GGA-PBEsol run on ZrO₂ (polar orthorhombic, Pca2_1) co-doped with Gd on 6.25% and Ti on 3.12% of cation sites, with charge-compensating vacancies on 1.56% of the O sublattice, zero stress, one Zr₂₉Gd₂TiO₆₃ special quasirandom structure (SQS) (remark: not checked against measurements; uncertain, as one strain is very soft) finished: Hill bulk modulus = 200 GPa, Hill shear modulus = 92 GPa
GGA-PBEsol run on ZrO₂ (polar orthorhombic, Pca2_1) co-doped with Y on 3.12% and Sc on 3.12% of cation sites, with charge-compensating vacancies on 1.56% of the O sublattice, zero stress, one Zr₃₀YScO₆₃ special quasirandom structure (SQS) (remark: not checked against measurements) finished: Hill bulk modulus = 204 GPa, Hill shear modulus = 96 GPa
HSE run on Be-doped polar orthorhombic Hf₀.₅Zr₀.₅O₂ (Pca2₁) with Be on 9.38% of cation sites and charge-compensating vacancies on 4.69% of O sites, zero stress, one Zr₁₅Hf₁₄Be₃O₆₁ special quasirandom structure (SQS) (remark: not checked against measurements) finished: Hill bulk modulus = 190 GPa, Hill shear modulus = 89 GPa
GGA-PBEsol run on La-doped polar orthorhombic (Pca2_1) HfO₂ with La on 6.25% of cation sites, compensating vacancies on 1.56% and uncompensated vacancies on 3.12% of the O sites, zero stress, one Hf₃₀La₂O₆₁ special quasirandom structure (SQS) (remark: not checked against measurements; the gap is narrow, which makes responses unsure) finished: Hill bulk modulus = 198 GPa, Hill shear modulus = 98 GPa
r2SCAN+rVV10 run on polar orthorhombic (Pca21) ZrO2 with Y on 12.5% of the cation sites and Mo on 6.25% of the cation sites, stress-free, one quasi-random Zr26Y4Mo2O64 cell (remark: not checked against measurements; uncertain, as one strain is very soft) finished: Hill bulk modulus = 180 GPa, Hill shear modulus = 93 GPa
r²SCAN run on ZrO₂ (polar orthorhombic, Pca2_1) co-doped with Y on 12.5% and Ti on 6.25% of cation sites, with charge-compensating vacancies on 3.12% of the O sublattice, zero stress, one Zr₂₆Y₄Ti₂O₆₂ special quasirandom structure (SQS) (remark: not checked against measurements; the polar phase is strongly distorted) finished: Hill bulk modulus = 200 GPa, Hill shear modulus = 86 GPa
HSE run on In-doped polar orthorhombic HfO₂ (Pca2₁) with In on 18.8% of cation sites and charge-compensating vacancies on 4.69% of O sites, zero stress, one Hf₂₆In₆O₆₁ special quasirandom structure (SQS) (remark: not checked against measurements; the polar phase is strongly distorted) finished: Hill bulk modulus = 195 GPa, Hill shear modulus = 83 GPa
r²SCAN run on Lu-doped polar orthorhombic ZrO₂ (Pca2₁) with Lu on 12.5% of cation sites and charge-compensating vacancies on 3.12% of O sites, zero stress, one Zr₂₈Lu₄O₆₂ special quasirandom structure (SQS) (remark: not checked against measurements; uncertain, as one strain is very soft) finished: Hill bulk modulus = 201 GPa, Hill shear modulus = 84 GPa
r2SCAN+rVV10 run on polar orthorhombic (Pca21) Hf0.5Zr0.5O2 with uncompensated vacancies on 3.12% of the O sites, stress-free, one quasi-random Hf16Zr16O62 cell (remark: not checked against measurements) finished: Hill bulk modulus = 211 GPa, Hill shear modulus = 112 GPa
r²SCAN run on cation-codoped polar orthorhombic ZrO₂ containing Ga (3.12% of cation sites) and Ta (3.12% of cation sites), zero stress, one Zr₃₀GaTaO₆₄ special quasirandom structure (SQS) (remark: not checked against measurements) finished: Hill bulk modulus = 194 GPa, Hill shear modulus = 101 GPa
LDA run on polar orthorhombic (Pca21) ZrO2 with uncompensated vacancies on 6.25% of the O sites, stress-free, Zr32O60 cell (remark: not checked against measurements) finished: Hill bulk modulus = 195 GPa, Hill shear modulus = 101 GPa
r²SCAN run on orthorhombic (oIII, Pca2_1) Hf₀.₇₅Zr₀.₂₅O₂ with 1.56% of its oxygen sites left vacant without charge compensation, zero stress, one Hf₂₄Zr₈O₆₃ special quasirandom structure (SQS) (remark: not checked against measurements) finished: Hill bulk modulus = 214 GPa, Hill shear modulus = 114 GPa
r2SCAN+rVV10 run on tetragonal ZrO₂ in P42/nmc with Gd at 6.25% and Ce at 3.12% of the cation sites and O vacancies at 1.56% of the O sites for charge neutrality, zero stress, one Zr₂₉Gd₂CeO₆₃ special quasirandom structure (SQS) (remark: not checked against measurements) finished: Hill bulk modulus = 195 GPa, Hill shear modulus = 59 GPa
LDA run on polar orthorhombic (Pca21) HfO2 with In on 12.5% of the cation sites and Ta on 12.5% of the cation sites, stress-free, one quasi-random Hf24In4Ta4O64 cell (remark: not checked against measurements) finished: Hill bulk modulus = 222 GPa, Hill shear modulus = 112 GPa
r2SCAN+rVV10 run on monoclinic (P21/c) HfO2 with Sc on 12.5% of the cation sites and Ta on 12.5% of the cation sites, stress-free, one quasi-random Hf24Sc4Ta4O64 cell (remark: not checked against measurements) finished: Hill bulk modulus = 186 GPa, Hill shear modulus = 102 GPa
r²SCAN run on polar orthorhombic (Pca21) Hf0.5Zr0.5O2 with Lu on 3.12% of the cation sites and Ta on 3.12% of the cation sites, stress-free, one quasi-random Hf15Zr15LuTaO64 cell (remark: not checked against measurements) finished: Hill bulk modulus = 210 GPa, Hill shear modulus = 111 GPa